Task: estimate the DFT (r2SCAN) result for Ca2Ir4GaGe3 (P-4m2).
Answer: theoretical bandgap energy 0.0 eV

Q: What does r²SCAN+rVV10 give for Ca3Ce2UAs6 (C2/m)?
A: The theoretical bandgap energy is 0.0 eV.

Q: What does hybrid DFT (HSE06) give for K2SrVB5O12 (P21)?
A: The theoretical bandgap energy is 5.7 eV.

Q: What does hybrid DFT (HSE06) give for C5H5ClN2 (P2_1/c)?
A: The theoretical bandgap energy is 4.0 eV.

Q: What does DFT (r2SCAN) give for PuGeF7 (P2_1)?
A: The theoretical bandgap energy is 0.9 eV.

Task: estimate the hybrid DFT (HSE06) result for KFeAlF6 (C2/c).
Answer: theoretical bandgap energy 4.3 eV

Q: What does hybrid DFT (HSE06) give for CH3CoNa3O7P2 (P21/m)?
A: The theoretical bandgap energy is 4.7 eV.

Q: What does DFT (r2SCAN) give for K2Be(C2O4)2 (Pnma)?
A: The theoretical bandgap energy is 4.0 eV.